{"compound": "amorphous InGaZnO4 of low density (5.24 g/cm³)", "system": "In atom (neighbours O at 1.99, 2.03, 2.07 and 2.11 Å; nearest metal Zn at 3.27 Å; 4.49 Å from the defect) at an O vacancy (charge +1; the missing O was bonded to 2 In, 1 Ga and 1 Zn; nearest metals Ga at 1.8 Å, Zn at 2.3 Å, In at 2.4 Å, In at 3.1 Å and Ga at 3.7 Å)", "method": "r2SCAN", "remark": "a learned potential made the glass; this form is never the stable one in HSE06", "integrated s spin density within the atom's PAW sphere [electrons]": 0.003, "p contribution to the atom's net spin in its projector augmented-wave (PAW) sphere [electrons]": 0.001, "d-projected spin population within the atomic PAW sphere [electrons]": 0.000}
{"compound": "non-crystalline In–Ga–Zn oxide with [In]:[Ga]:[Zn] = 1:3:2", "system": "H atom (neighbours Zn at 1.80 Å (which has 3 O); nearest O at 2.08 and 2.75 Å) with the most spin in its sphere at an O vacancy holding two H (charge +1; as two H on metals; the missing O was bonded to 1 In, 1 Ga and 2 Zn; nearest metals Ga at 1.7 Å, Zn at 1.9 Å, Zn at 2.3 Å, In at 2.8 Å and Zn at 3.5 Å)", "method": "HSE06 on r2SCAN geometries", "remark": "a learned potential made the glass; this form is never the stable one in HSE06", "integrated s spin density within the atom's PAW sphere [electrons]": 0.294}
{"compound": "amorphous Ga-Zn oxide (Ga:Zn = 2:1)", "system": "O atom (neighbours Ga at 1.80 Å (which has 4 O), Zn at 1.92 Å (4 O), Zn at 1.97 Å (5 O); H at 2.25 Å; 2.24 Å from the defect) at an O vacancy holding two H (charge +1; as two H on metals; the missing O was bonded to 2 Ga and 2 Zn; nearest metals Ga at 2.2 Å, Zn at 2.4 Å, Ga at 2.4 Å, Zn at 2.6 Å and Ga at 3.6 Å)", "method": "r2SCAN", "remark": "a learned potential made the glass; this form is never the stable one in HSE06", "integrated s spin density within the atom's PAW sphere [electrons]": 0.005, "p contribution to the atom's net spin in its projector augmented-wave (PAW) sphere [electrons]": 0.097}
{"compound": "amorphous Ga-Zn oxide (Ga:Zn = 1:1)", "system": "Ga atom (neighbours O at 1.80, 1.83 and 1.84 Å; nearest metal Ga at 2.60 Å; 1.94 Å from the defect) at an O vacancy (charge +1; the missing O was bonded to 3 Ga; nearest metals Ga at 1.6 Å, Ga at 1.9 Å, Ga at 2.7 Å, Zn at 3.2 Å and Zn at 3.2 Å)", "method": "LAK on r2SCAN geometries", "remark": "a learned potential made the glass; this form is never the stable one in HSE06", "integrated s spin density within the atom's PAW sphere [electrons]": 0.038, "p contribution to the atom's net spin in its projector augmented-wave (PAW) sphere [electrons]": 0.082, "d-projected spin population within the atomic PAW sphere [electrons]": 0.017}